Simulation summary

[MS2] ThO2 (space group Fm-3m, cubic): computed band-gap energy = 4.68 eV [experimental value: band gap = 5.5 eV (approximate)]